DFT results

compound; symmetry; case; theory; result
tetragonal KNaMoO2F4; P4/nmm, No. 129; -; BLYP; calculated band gap E_g 1.66 eV
tetragonal ZnIn2Se4 (zinc indium selenide); P-42m, No. 111; -; DFT-r2SCAN; "lattice parameter a 5.801 Å; lattice constant c 5.703 Å"
trigonal HfZrO(11-20); P3m1, No. 156; 6.5 Å film; vdW-DF2; DOS within ~0.2 eV of E_F 0.877 states/eV per atom
orthorhombic Ag2ClF2; Fddd, No. 70; -; DFT-PBEsol; V/N 16.5 Å³/atom